First-principles data

[r²SCAN] KLiMgO2 in C2/m: formation energy = -2.13 eV/atom
[HSE] Sr2Cu2HfSe5 in C2/m (remark: doubtful: it includes the strain energy of another functional's geometry): formation energy = -1.44 eV/atom